Computed values

Task: estimate the r²SCAN+rVV10 result for regular Si–Si bond near the Si(001)/SiO2 interface (0.2 Å into the amorphous SiO2 from interface 2, total charge 0, reaction: Si-Si + HCl → Si-Cl + H-Si) (remark: one path at one site in one model; an end point may not be fully relaxed; more than one step, with one saddle converged; not checked against measurements).
Answer: apparent activation energy relative to the separated neutral site and gas-phase HCl 2.52 eV